DFT results

Formula; Space group; Method; Mean Bader basin volume V_Bader of Nd [Å3]; Mean Bader basin volume V_Bader of Mn [Å3]; Mean Bader basin volume V_Bader of B [Å3]
NdMnB4; Pbam; r²SCAN; 15.8; 10.1; 9.3